Calculated properties

Task: estimate the r²SCAN+rVV10 result for Mo at an interstitial site (Mo_i) in stibnite Sb2S3 (remark: the spin is unsure; a lower state may be missing; this charge state isn't settled).
Answer: μ_Mo in the PAW sphere at defect charge state q = +4 1.55 μ_B, μ_Mo in the PAW sphere at defect charge state q = +3 2.21 μ_B, μ_Mo in the PAW sphere at defect charge state q = -1 0.77 μ_B, μ_Mo in the PAW sphere at defect charge state q = -3 0.77 μ_B and μ_Mo in the PAW sphere at defect charge state q = -4 1.44 μ_B

Task: estimate the r2SCAN result for Mo substituting for Sr (MoSr) in tausonite (SrTiO3) (remark: the spin is unsure).
Answer: μ_Mo in the PAW sphere at defect charge state q = +1 2.46 μ_B